Calculated properties

decomposition of adsorbed SiH₃OH to adsorbed SiH₃ and adsorbed OH on the Mo(110) surface was studied in harmonic transition-state theory on rev-vdW-DF2 (remark: this method missed its lab check on barriers; it probably has a faster way to split), where its log₁₀ of the forward rate constant kf (s⁻¹) at 200 °C equals 6.1, its log₁₀ of the forward rate constant kf (s⁻¹) at 300 °C equals 7.2, its log₁₀ of the forward rate constant kf (s⁻¹) at 400 °C equals 8.0, its lg(k_rev/s⁻¹) at 300 °C, site-normalised, unit coverages equals 4.6 and its common logarithm of the reaction probability per molecule striking the surface from the gas at 300 °C equals 0.0. Within harmonic transition-state theory on r2SCAN+rVV10//rev-vdW-DF2, the reaction CH3C(CH3)CHC(CH3)CH3* → Hdmpd* + H* on Ru(0001) (Hdmpd: 2,4-dimethyl-1,3-pentadiene) (remark: the same calculation in rev-vdW-DF2 missed its lab check on barriers) is found to have a log₁₀ of the forward rate constant kf (s⁻¹) at 200 °C of 9.4, a log₁₀ of the forward rate constant kf (s⁻¹) at 300 °C of 10.0, a log₁₀ of the forward rate constant kf (s⁻¹) at 400 °C of 10.5 and a lg(k_rev/s⁻¹) at 300 °C, site-normalised, unit coverages of 3.7. the reaction Rh(EtCp)(chd)* → Rh(cyclo[CH2CHCHCHCHCH])(EtCp)* + H* on Rh(211) (chd: 1,3-cyclohexadiene) was studied in harmonic transition-state theory on r2SCAN+rVV10//rev-vdW-DF2 (remark: the same calculation in rev-vdW-DF2 missed its lab check on barriers; the slab's lower magnetic state isn't used; further bonds break past the saddle), where its log₁₀ of the forward rate constant kf (s⁻¹) at 200 °C equals 8.7, its log₁₀ of the forward rate constant kf (s⁻¹) at 300 °C equals 9.5, its log₁₀ of the forward rate constant kf (s⁻¹) at 400 °C equals 10.1 and its common logarithm of the reaction probability per molecule striking the surface from the gas at 300 °C equals 0.0. Within harmonic transition-state theory on optB88-vdW//rev-vdW-DF2, the reaction AlH(N(CH3)3)* → AlH* + N(CH3)3* on Ir(111) (remark: the same calculation in rev-vdW-DF2 missed its lab check on barriers; a bond is so stretched that an adsorbate may be little more than its pieces; the barrier may be far too high, as the path may not begin at the reactant's lowest pose) is found to have a log₁₀ of the forward rate constant kf (s⁻¹) at 200 °C of 0.5, a log₁₀ of the forward rate constant kf (s⁻¹) at 300 °C of 2.8 and a log₁₀ of the forward rate constant kf (s⁻¹) at 400 °C of 4.4. Within harmonic transition-state theory on r2SCAN+rVV10//rev-vdW-DF2, the surface reaction CHCHCHCHCH_ads → CHCHCHCHC_ads + H_ads on single-crystal W(110) (remark: the same calculation in rev-vdW-DF2 missed its lab check on barriers) is found to have a log₁₀ of the forward rate constant kf (s⁻¹) at 200 °C of 9.3, a log₁₀ of the forward rate constant kf (s⁻¹) at 300 °C of 10.1, a log₁₀ of the forward rate constant kf (s⁻¹) at 400 °C of 10.6 and a lg(k_rev/s⁻¹) at 300 °C, site-normalised, unit coverages of 3.5.